{"compound": "Ca3Zn4Ge4", "space_group": "Immm", "method": "r2SCAN, from the optical spectrum", "Drude plasma frequency [eV]": 2.42}
{"compound": "Cd2Na", "space_group": "P6/mmm", "system": "wavelength: 633, thickness: 10", "method": "PBEsol, from the optical spectrum", "Drude plasma frequency [eV]": 7.03}
{"compound": "Pd5Te2", "space_group": "C2/m", "method": "r2SCAN, from the optical spectrum", "Drude plasma frequency [eV]": 4.10}
{"compound": "InAu4Sb3", "space_group": "P-6m2", "method": "r2SCAN+rVV10, from the optical spectrum", "Drude plasma frequency [eV]": 5.83}
{"compound": "NiAs-type palladium monotelluride", "method": "r2SCAN, from the optical spectrum", "Drude plasma frequency [eV]": 5.77}
{"compound": "Ca2Au3Ga2", "space_group": "Cmcm", "method": "r2SCAN, from the optical spectrum", "Drude plasma frequency [eV]": 3.94}
{"compound": "Hf2Sc3Sb3", "space_group": "P6_3/mcm", "method": "r2SCAN+rVV10, from the optical spectrum", "Drude plasma frequency [eV]": 3.27}
{"compound": "Rb3In2Sb2", "space_group": "Immm", "system": "wavelength: 555, thickness: 200", "method": "PBEsol, from the optical spectrum", "Drude plasma frequency [eV]": 1.48}
{"compound": "TiScN", "space_group": "Pmc2_1", "method": "r2SCAN, from the optical spectrum", "Drude plasma frequency [eV]": 1.41}
{"compound": "CrNbGe", "space_group": "P-62m", "method": "r2SCAN+rVV10, from the optical spectrum", "Drude plasma frequency [eV]": 1.96}
{"compound": "Hg8Sm3", "space_group": "R-3m", "method": "r2SCAN+rVV10, from the optical spectrum", "Drude plasma frequency [eV]": 3.51}
{"compound": "TaW7", "space_group": "P4/mmm", "method": "r2SCAN, from the optical spectrum", "Drude plasma frequency [eV]": 6.35}
{"compound": "InPt7Sb2", "space_group": "I4/mmm", "method": "r2SCAN+rVV10, from the optical spectrum", "Drude plasma frequency [eV]": 5.09}
{"compound": "Nb2CP MAX phase", "method": "r2SCAN, from the optical spectrum", "Drude plasma frequency [eV]": 5.13}
{"compound": "Ag5Si2", "space_group": "Cmcm", "method": "r2SCAN, from the optical spectrum", "Drude plasma frequency [eV]": 6.37}
{"compound": "ZnNi4Sc", "space_group": "F-43m", "method": "r2SCAN, from the optical spectrum", "Drude plasma frequency [eV]": 4.03}